{"formula": "WMoS4", "sg": "P-6m2", "case": "Bi substituting for Mo, 1 in 4", "xc": "DFT-LDA", "remark": "doubtful", "total magnetization of the cell [μ_B]": 0.000, "maximum spin magnetic moment on a single atom [μ_B]": 0.000}
{"formula": "InTaO4", "sg": "Cmmm", "case": "Si substituting for In, under +2% of biaxial strain in the (100) plane ({110} on the underlying tetragonal axes), 1 in 4", "xc": "mBJ", "total magnetization of the cell [μ_B]": 1, "maximum spin magnetic moment on a single atom [μ_B]": 0.424}
{"formula": "AsI3", "case": "Cd_As in a sheet, 1 in 8", "xc": "r2SCAN meta-GGA", "remark": "doubtful: the moment doesn't fit the electron count, so bands are partly filled on this k-mesh", "total magnetization of the cell [μ_B]": 0.890, "maximum spin magnetic moment on a single atom [μ_B]": 0.031}
{"formula": "VF2", "sg": "P42/mnm", "case": "C substituting for F, under +0.5% of biaxial strain in the (001) plane, 1 in 16", "xc": "PW91", "total magnetization of the cell [μ_B]": 21, "maximum spin magnetic moment on a single atom [μ_B]": 2.674}
{"formula": "rhombohedral ordered Mg0.6Zn0.4O", "sg": "R-3m, #166", "case": "v_Mg[0] (site 1 of 2), 40-atom cell", "xc": "GGA-PBEsol", "remark": "doubtful: the moment doesn't fit the electron count, so bands are partly filled on this k-mesh", "total magnetization of the cell [μ_B]": 0.547, "maximum spin magnetic moment on a single atom [μ_B]": 0.141}
{"formula": "rhombohedral ScIn2AlO6", "sg": "R3, #146", "case": "v_In[0] (site 2 of 2), 40-atom cell", "xc": "r2SCAN meta-GGA", "total magnetization of the cell [μ_B]": 3, "maximum spin magnetic moment on a single atom [μ_B]": 0.479}
{"formula": "trigonal GaAl5P3As3", "sg": "P3m1, #156", "case": "S_P (site 1 of 3), 1 in 9", "xc": "WC", "remark": "doubtful", "total magnetization of the cell [μ_B]": 0.060, "maximum spin magnetic moment on a single atom [μ_B]": 0.002}
{"formula": "tetragonal ordered Ga0.6Al0.4N", "sg": "I-4m2, #119", "case": "Pb_Ga (site 2 of 2), 1 in 15", "xc": "GGA-PBE", "remark": "doubtful: the moment doesn't fit the electron count, so bands are partly filled on this k-mesh", "total magnetization of the cell [μ_B]": 0.781, "maximum spin magnetic moment on a single atom [μ_B]": 0.107}
{"formula": "monoclinic GaAl2N3", "sg": "Cm, #8", "case": "v_N[0] (site 3 of 6), 36-atom cell", "xc": "r2SCAN meta-GGA", "total magnetization of the cell [μ_B]": 0.999, "maximum spin magnetic moment on a single atom [μ_B]": 0.199}
{"formula": "baddeleyite-type TaNO", "case": "C_N, 1 in 8", "xc": "GGA-PBEsol", "total magnetization of the cell [μ_B]": 1, "maximum spin magnetic moment on a single atom [μ_B]": 0.426}
{"formula": "trigonal LiCrPBr", "sg": "P3m1, #156", "case": "Te_Br, 1 in 9", "xc": "GGA-PBE", "total magnetization of the cell [μ_B]": 26, "maximum spin magnetic moment on a single atom [μ_B]": 3.403}
{"formula": "zinc blende InP", "sg": "F-43m, #216", "case": "v_P[0], 32-atom cell", "xc": "RPBE", "remark": "doubtful", "total magnetization of the cell [μ_B]": 0.311, "maximum spin magnetic moment on a single atom [μ_B]": 0.040}
{"formula": "monoclinic YScSiO5", "sg": "C2, #5", "case": "Cl_O (site 3 of 10), 1 in 20", "xc": "r2SCAN meta-GGA", "total magnetization of the cell [μ_B]": 1, "maximum spin magnetic moment on a single atom [μ_B]": 0.275}
{"formula": "orthorhombic ZrO2", "sg": "Pca2_1, #29", "case": "v_Zr[0], 24-atom cell", "xc": "r2SCAN meta-GGA", "total magnetization of the cell [μ_B]": 4, "maximum spin magnetic moment on a single atom [μ_B]": 0.879}
{"formula": "α-Si3N4", "sg": "P31c, #159", "case": "vanadium-on-Si substitution (site 1 of 2), 1 in 12", "xc": "GGA-PBE", "total magnetization of the cell [μ_B]": 0.998}
{"formula": "hexagonal CrSi2", "case": "v_Si[0], 27-atom cell", "xc": "GGA-PBE", "remark": "doubtful: the moment doesn't fit the electron count, so bands are partly filled on this k-mesh", "total magnetization of the cell [μ_B]": 3.555, "maximum spin magnetic moment on a single atom [μ_B]": 0.680}
{"formula": "Sb2Te3", "case": "Te_Sb[0] in a sheet, 35-atom cell", "xc": "HSE06 hybrid DFT", "remark": "doubtful", "total magnetization of the cell [μ_B]": 1}
{"formula": "tetragonal Ge2SiN4", "sg": "I-42d, #122", "case": "In_Si, 1 in 4", "xc": "GGA-PBE", "total magnetization of the cell [μ_B]": 0.999, "maximum spin magnetic moment on a single atom [μ_B]": 0.080}
{"formula": "CuAu-ordered In0.5Ga0.5Sb", "case": "v_Ga[0], 32-atom cell", "xc": "r2SCAN+D4", "remark": "doubtful: the moment doesn't fit the electron count, so bands are partly filled on this k-mesh", "total magnetization of the cell [μ_B]": 0.673, "maximum spin magnetic moment on a single atom [μ_B]": 0.037}
{"formula": "triclinic ordered Al0.375Ga0.625As", "sg": "P1, #1", "case": "v_As[0] (site 5 of 8), 32-atom cell", "xc": "MS2", "remark": "doubtful", "total magnetization of the cell [μ_B]": 0.444, "maximum spin magnetic moment on a single atom [μ_B]": 0.058}
{"formula": "orthorhombic BaZrO3", "sg": "Cmmm, #65", "case": "In_Zr, under +0.8% of biaxial strain in the (110) plane, 25% In", "xc": "GGA-PBE", "remark": "doubtful", "total magnetization of the cell [μ_B]": 0.431, "maximum spin magnetic moment on a single atom [μ_B]": 0.034}
{"formula": "orthorhombic Na2GeO3", "sg": "Cmc2_1, #36", "case": "Ga_Ge, 1 in 6", "xc": "revPBE+D3(BJ)", "total magnetization of the cell [μ_B]": 1, "maximum spin magnetic moment on a single atom [μ_B]": 0.325}
{"formula": "YSc5In2N8", "sg": "R3m", "case": "C substituting for N (site 7 of 8), 1 in 24", "xc": "r2SCAN meta-GGA", "remark": "doubtful: the moment doesn't fit the electron count, so bands are partly filled on this k-mesh", "total magnetization of the cell [μ_B]": 0.622, "maximum spin magnetic moment on a single atom [μ_B]": 0.149}
{"formula": "cubic SrTiO3", "case": "Sr_Ti[0], 40-atom cell", "xc": "optB86b-vdW", "remark": "doubtful", "total magnetization of the cell [μ_B]": 0.195, "maximum spin magnetic moment on a single atom [μ_B]": 0.024}
{"formula": "2H-WSe2", "case": "v_W[0], 24-atom cell", "xc": "PBE+D3(BJ)", "remark": "doubtful: the moment doesn't fit the electron count, so bands are partly filled on this k-mesh", "total magnetization of the cell [μ_B]": 0.751, "maximum spin magnetic moment on a single atom [μ_B]": 0.106}
{"formula": "MgSnP2", "sg": "I-42d", "case": "neutral Mg vacancy, 32-atom cell", "xc": "mBJ", "total magnetization of the cell [μ_B]": 2, "maximum spin magnetic moment on a single atom [μ_B]": 0.235}
{"formula": "tetragonal MgZn2O3", "sg": "I-4m2, #119", "case": "v_Mg[0], under -2.4% of biaxial strain in the (001) plane, 30-atom cell", "xc": "revPBE+D3(BJ)", "total magnetization of the cell [μ_B]": 2, "maximum spin magnetic moment on a single atom [μ_B]": 0.298}
{"formula": "rock salt RbBr", "case": "S_Br, 25% S", "xc": "SCAN", "total magnetization of the cell [μ_B]": 1, "maximum spin magnetic moment on a single atom [μ_B]": 0.479}
{"formula": "trigonal TiSnS3Se", "sg": "P3m1, #156", "case": "Sb_S (site 1 of 3), under +1.6% of biaxial strain in the (0001) plane, 1 in 12", "xc": "DFT-LDA", "remark": "doubtful", "total magnetization of the cell [μ_B]": 0.000, "maximum spin magnetic moment on a single atom [μ_B]": 0.000}
{"formula": "rhombohedral CaZn3O4", "sg": "R3m, #160", "case": "F_O (site 2 of 4), 25% F", "xc": "r2SCAN meta-GGA", "remark": "doubtful", "total magnetization of the cell [μ_B]": 0.188, "maximum spin magnetic moment on a single atom [μ_B]": 0.032}
{"formula": "rhombohedral ordered Ba0.5Ca0.5F2", "sg": "R-3m, #166", "case": "Na_Ba, 1 in 4", "xc": "PBEsol+D3(BJ)", "total magnetization of the cell [μ_B]": 1, "maximum spin magnetic moment on a single atom [μ_B]": 0.191}
{"formula": "trigonal ordered Cd0.5Zn0.5O", "sg": "P3m1, #156", "case": "N_O (next to 1 Cd and 3 Zn), 5.56% N", "xc": "GGA-PBE", "remark": "doubtful", "total magnetization of the cell [μ_B]": 1.007, "maximum spin magnetic moment on a single atom [μ_B]": 0.408}